Calculations on Fe$_{2}$Al$_{5}$ (P6$_{3}$/mmc, #194) with DFT-r2SCAN yield a shear modulus of elasticity of 89 GPa and an E-modulus of 214 GPa.
With DFT-r2SCAN, we obtain for Pt4Ge8P (P4mm) a total magnetic moment per atom of 0.00 μ_B/atom.
With r2SCAN+rVV10, we obtain for BaHgSe2 (I4/mcm) a shear modulus of elasticity of 16 GPa and an E-modulus of 41 GPa.
Calculations on BaTa$_{18}$Mo$_{16}$As$_{4}$ (P4/mmm, #123) with r2SCAN+rVV10 yield a work function Φ for the most stable facet and termination of 2.07 eV.
With DFT-r2SCAN, we obtain for TiGe3O6 (R3) a bulk modulus of 38 GPa.
With r2SCAN with the RPA's correction, we obtain for a neutral O vacancy defect in Mg$_{21}$Ti$_{6}$O$_{26}$ (Fm$\bar{3}$m, #225) a RPA-corrected E$_{f}$(V_O) of 7.10 eV.
Calculations on TlInP$_{2}$ (P$\bar{4}$m2, #115) with DFT-HSE06 yield a computed electronic band gap of 0.43 eV.
Calculations on LaPtThN3 (P-1) with DFT-r2SCAN yield an enthalpy of formation of -1.30 eV per atom.